Computed values

According to DD-RSH-CAM, the point defect N_i in rhombohedral perovskite AlLaO3 (remark: the guest may have taken a host atom's site) has a d_min(N–Al), q = -3 of 1.89 Å.